Crystal	Space group	System	Functional	Remark	Result
Co2Cu2AlGaAs2	Pm	+2.4% biaxial strain in the (100) plane, other dimensions held	DFT (PBE)	-	density of states N(E) averaged over approximately EF ± 0.2 eV 0.436 states/eV per atom; energy difference ΔE with respect to the unstrained lattice 12.34 meV atom⁻¹; average in-plane normal stress (+ tensile, − compressive) 5.492 GPa
NiAs-type CuSn	P63/mmc	-	rVV10	-	density of states N(E) averaged over approximately EF ± 0.2 eV 0.341 states/eV per atom; ⟨vF⟩ 10.91 10⁵ m/s
AgCu3Ni2Sn2	Amm2	(010) biaxial strain, ε = -3%	DFT (PBE)	-	density of states N(E) averaged over approximately EF ± 0.2 eV 0.447 states/eV per atom; energy difference ΔE with respect to the unstrained lattice 9.730 meV atom⁻¹; average in-plane normal stress (+ tensile, − compressive) -1.799 GPa
BaSb2	C2/m	-	DFT (PBE)	doubtful	density of states N(E) averaged over approximately EF ± 0.2 eV 0.241 states/eV per atom
NbSi6W2	Fmmm	uniaxial [001] strain of +1%	DFT (PBEsol)	-	density of states N(E) averaged over approximately EF ± 0.2 eV 0.271 states/eV per atom; energy difference ΔE with respect to the unstrained lattice 1.752 meV atom⁻¹; σ (uniaxial, tension positive) 4.318 GPa
Cu3Ni3Sn2	R-3m	P = 5 GPa	DFT (PBEsol)	-	density of states N(E) averaged over approximately EF ± 0.2 eV 0.451 states/eV per atom
AlLa2O6V	P4/mmm	-	RPBE	-	density of states N(E) averaged over approximately EF ± 0.2 eV 0.217 states/eV per atom; electron spin polarization in an energy window around EF 82.60 %; maximum local spin moment 1.570 μ_B
TaPtTe4	P2/m	-	SCAN	-	density of states N(E) averaged over approximately EF ± 0.2 eV 0.555 states/eV per atom
GaTi2	P63/mmc	P = 2.5 GPa	DFT (PBEsol)	-	density of states N(E) averaged over approximately EF ± 0.2 eV 1.130 states/eV per atom
O4TaV	Cmmm	cell parameters taken from CrTaO4	DFT (PBE)	-	density of states N(E) averaged over approximately EF ± 0.2 eV 0.605 states/eV per atom; electron spin polarization in an energy window around EF 96.25 %; arithmetic mean of the Voigt and Reuss shear moduli 87.01 GPa; Hill Young's modulus EH 231.2 GPa; maximum local spin moment 1.766 μ_B; Poisson's ratio νH in the Hill approximation 0.329
D022 NbAl3	I4/mmm	at 6 GPa	DFT (PBEsol)	-	density of states N(E) averaged over approximately EF ± 0.2 eV 0.126 states/eV per atom
Co4GeMn2Sb	R-3m	(0001) biaxial strain, ε∥ = -3%, ε⊥ = 0	DFT (LDA)	doubtful	density of states N(E) averaged over approximately EF ± 0.2 eV 0.816 states/eV per atom; electron spin polarization in an energy window around EF -31.12 %